m-HfO2, Ta_Hf-N_O associate, S = 1/2 center of charge -1 and roughly C1 symmetry, on the O site coordinated by 4 Hf at 2.20 Å on average by PBEsol on HSE06 geometries => total hafnium spin population 0.20 electrons, total nitrogen spin population 0.03 electrons, total oxygen spin population 0.27 electrons, total tantalum spin population 0.50 electrons